DFT results

According to ωB97X-D3(BJ), the SnCl + HCl abstraction channel of the gas-phase H + SnCl2 reaction has a Hirshfeld stockholder charge on the first product's tin atom of 0.26 e, a length of the newly formed H–Cl bond in the second product of 1.28 angstrom and a Mayer bond order of the new H-Cl bond in the second product of 0.99.